DFT results

## Zr₂S₂SeTe, ultrathin sheet, isotropic in-plane strain of +1.5%
r²SCAN+SOC results
remark: doubtful
IP: 5.3 eV

## GaAlAs2 (P3m1)
DFT-PBE results
orientationally averaged effective hole mass (harmonic average): 0.141 m_0

## Fe₃PtNi₈ (#47), under biaxial strain of +3% in the (001) plane
EAM (force field) results
volume per atom: 11 Å³ per atom

## AlBN₂ (#115), -3.6% biaxial (001) strain at constant perpendicular cell length
DFT (LDA) results
strain energy: 44.05 meV per atom
mean in-plane normal stress in the tension-positive convention: -26.51 GPa

## HfZrGe₂O₈ (#82), under biaxial strain of +1.6% in the (001) plane
DFT-PBE results
strain energy: 7.512 meV per atom
mean in-plane normal stress in the tension-positive convention: 6.964 GPa

## Mg₆WSeO₁₂ (#148)
DFT-PBEsol results
bulk elastic modulus: 143 GPa

## KLiTa₂O₆ (#38)
SevenNet-0 (machine-learned potential) results
remark: without LO-TO splitting
highest-frequency Γ mode without LO–TO splitting: 841 cm⁻¹

## rock-salt NaCl (Fm-3m)
PBE+SOC results
calculated VBM–CBM gap: 5.2 eV
experiment: band gap 8.81 eV

## w-BN (P63mc), -1.2% biaxial strain in the (0001) plane
PET-OMAD-S (machine-learned potential) results
lowest Γ-point phonon frequency excluding acoustic modes (imaginary reported as negative): 447.2 cm⁻¹

## HfSe₂ (#205)
PBE+D3(BJ) results
isotropic shear modulus μ (Hill approximation): 32.29 GPa
aggregate Young's modulus Y (VRH): 86.61 GPa
ΔE vs. 1T structure: 291.2 meV per atom

## Pd₂LiAg₃H₄ (#38)
PET-OMat-S (machine-learned potential) results
bulk elastic modulus: 78 GPa

## SnGe₃ (#156), under +1.5% shear between [11̄00] and [0001]
MACE-MPA-0 (machine-learned potential) results
strain energy: 0.525 meV per atom
σ_shear: 0.426 GPa